First-principles data

According to PBEsol on HSE06 geometries, an yttrium substitutional on aluminum paired with a nitrogen monovacancy in AlN (charge -1, spin 1, about Cs symmetry, nucleus: Al with 3 N at 1.90 to 1.95 Å, 2.91 Å from the atom with the most spin, mean of 2 alike) (remark: the ground state is unsure; the isotropic part lacks core polarization) has a ²⁷Al isotropic hyperfine coupling constant of 146 MHz and an axial part b of the aluminum-27 hyperfine interaction (A∥ = A_iso + 2b) of 8.27 MHz.